[PET-OMat-S (machine-learned potential)] ordered LiMgSb0.5P0.5 (P4mm, tetragonal): average volume per atom = 21.6 Å3/atom